First-principles data

At the r²SCAN level, F_O in a-InGaZnO4 (charge +1, as a fluoride ion, with F bonded to In at 2.07 Å, In at 2.20 Å, In at 2.42 Å) (remark: a learned potential made the glass) shows a highest harmonic wavenumber of the defect's atoms, with the host held of 484 cm-1 and a Bader charge of that F of -0.80 e.